Simulation summary

Zn-doped AlP (F-43m, 3.8×10²⁰ cm⁻³, 1.56% of Al sites substituted), neutral dopants on a regular lattice, r2SCAN cell of the dopant-free crystal, SOC off by LAK on r2SCAN geometries (remark: not checked against measurements) → energy shift upon doping of the lowest component of the split valence band maximum -0.212 eV, VBM spectral weight (lowest split component) 20 %, doping-induced shift of the second-lowest sublevel of the split valence band edge 0.104 eV, weight of the second-lowest split VBM level in the spectral function 79 %
ZnO (P63mc) with Mn on 2.78% of the Zn sites (1.2×10²¹ cm⁻³), periodic array of neutral dopants, at the undoped r2SCAN lattice, no spin-orbit coupling by HSE06 on r2SCAN geometries (remark: not checked against measurements; the valence band edge is ill-defined) → change in energy with doping of the lowest level split from the top of the valence band, for majority spin -0.099 eV, spectral weight of the lowest majority-spin VBM-derived level 74 %, energy shift on doping of the second-lowest component of the split valence band maximum in the majority-spin channel 0.674 eV, spectral weight of the second-lowest majority-spin level derived from the valence-band edge 22 %
4H-SiC (P63mc) doped with 7.6×10²⁰ cm⁻³ Mn (1.56% of the Si sublattice), neutral impurity under periodic boundary conditions, cubic-like (k) site surrounded by 4 C, site-symmetry group 3m, cell held at the undoped r2SCAN lattice, without spin-orbit coupling by HSE06 on r2SCAN geometries (remark: not checked against measurements; another form is close in energy, and other methods may prefer it) → change in energy with doping of the lowest level split from the top of the valence band, for majority spin -0.083 eV, spectral weight of the lowest majority-spin VBM-derived level 87 %, energy shift on doping of the second-lowest component of the split valence band maximum in the majority-spin channel 1.449 eV, spectral weight of the second-lowest majority-spin level derived from the valence-band edge 9 %